Computed values

Sc3SiC (Pm-3m) was studied in BEEF-vdW (remark: without LO-TO splitting), where its top optical phonon equals 554 cm-1.
Within DFT-PBEsol, CsKLi4AsP (Pmm2) (on the lattice of CsRbLi4AsP) (remark: without LO-TO splitting) is found to have a top optical phonon of 449 cm-1.
Within vdW-DF-C09, hcp indium metal (remark: without LO-TO splitting) is found to have a top optical phonon of 120 cm-1.
Al6PAs4Sb (Pmm2) was studied in GFN1-xTB (tight binding) (remark: without LO-TO splitting), where its top optical phonon equals 409 cm-1.
Within PET-OMAD-S (machine-learned potential), Sc2InC (R3m) (remark: without LO-TO splitting) is found to have a top optical phonon of 508 cm-1.
RuIn3 (P4_2/mnm) (+2.4% biaxial strain in the (110) plane) was studied in DFT-r2SCAN (remark: without LO-TO splitting), where its top optical phonon equals 254 cm-1.
InGa2AlSb4 (P3m1) was studied in DFT-PBEsol (remark: without LO-TO splitting), where its top optical phonon equals 311 cm-1.
RhPt5 (C2/m) was studied in DFT-HSE06 (remark: without LO-TO splitting), where its top optical phonon equals 208 cm-1.
Mg4ZnCdSe6 (C2/m) was studied in DFT-r2SCAN (remark: without LO-TO splitting), where its top optical phonon equals 322 cm-1.
Within HSE06+D3, PbBrI (R-3m) (+1% biaxial strain in the (0001) plane) (remark: without LO-TO splitting) is found to have a top optical phonon of 128 cm-1.
WMoRuCo (Pmm2) was studied in MACE-MPA-0 (machine-learned potential) (remark: without LO-TO splitting), where its top optical phonon equals 169 cm-1.
Within DFT-HSE06, Pb4Zr3O10 (I4/mmm) (on the lattice of Ba4Zr3O10) (remark: without LO-TO splitting) is found to have a top optical phonon of 658 cm-1.
MgLaAg2Zn2 (P-3m1) was studied in DFT-HSE06 (remark: without LO-TO splitting), where its top optical phonon equals 199 cm-1.
Within DFT-PBEsol, LiYAuGa (F-43m) (remark: without LO-TO splitting) is found to have a top optical phonon of 303 cm-1.
spinel MgV2O4 (Fd-3m) (-0.8% uniaxial strain along [001]) was studied in DFT-PBEsol (remark: not the ground state; without LO-TO splitting), where its top optical phonon equals 674 cm-1.
Within DFT-PBEsol, Ir5In (P-62m) (remark: without LO-TO splitting) is found to have a top optical phonon of 202 cm-1.